{"formula": "gaseous Ni(Me-amd)2⁺", "case": "doublet, cation of: bis(N,N'-dimethylacetamidinato)nickel", "xc": "ωB97X-D3(BJ)", "zero point energy (ZPE) [eV]": 7.205}
{"formula": "gaseous Ni(OH)(iPr-amd)", "case": "name: (N,N'-diisopropylacetamidinato)(hydroxo)nickel", "xc": "ωB97X-D3(BJ)", "zero point energy (ZPE) [eV]": 7.036}
{"formula": "gaseous TeMe(OSiMe3)⁻", "case": "doublet, anion of: methyl(trimethylsiloxo)tellurium", "xc": "ωB97X-D3(BJ)", "zero point energy (ZPE) [eV]": 4.100}
{"formula": "gaseous Co(NH2)(cod)", "case": "name: amido(1,5-cyclooctadiene)cobalt", "xc": "ωB97X-D3(BJ)", "zero point energy (ZPE) [eV]": 5.670}
{"formula": "gaseous NbCl5(NHMe2)", "case": "name: pentachloro(dimethylamine)niobium", "xc": "ωB97X-D3(BJ)", "zero point energy (ZPE) [eV]": 2.840}
{"formula": "gaseous Co(acac)(CO)⁺", "case": "quartet, cation of: (acetylacetonato)(carbonyl)cobalt", "xc": "ωB97X-D3(BJ)", "zero point energy (ZPE) [eV]": 3.299}
{"formula": "gaseous Se(NH2)(OtBu)", "case": "name: amido(tert-butoxo)selenium", "xc": "ωB97X-D3(BJ)", "zero point energy (ZPE) [eV]": 4.182}
{"formula": "gaseous BMe2(dmp)⁺", "case": "doublet, cation of: (3-dimethylaminopropyl)dimethylborane", "xc": "ωB97X-D3(BJ)", "zero point energy (ZPE) [eV]": 6.788}
{"formula": "gaseous La(NCO)3⁺", "case": "doublet, cation of: tris(isocyanato)lanthanum", "xc": "ωB97X-D3(BJ)", "zero point energy (ZPE) [eV]": 1.032}
{"formula": "gaseous VCl3(NiPr2)⁺", "case": "singlet, cation of: trichloro(diisopropylamido)vanadium", "xc": "ωB97X-D3(BJ)", "remark": "the ion is at best metastable", "zero point energy (ZPE) [eV]": 5.496}
{"formula": "gaseous NbF5(SMe2)⁻", "case": "doublet, anion of: (dimethyl sulfide)pentafluoroniobium", "xc": "ωB97X-D3(BJ)", "zero point energy (ZPE) [eV]": 2.398}
{"formula": "gaseous VH(NHMe)3⁻", "case": "triplet, anion of: hydridotris(methylamido)vanadium", "xc": "ωB97X-D3(BJ)", "zero point energy (ZPE) [eV]": 4.456}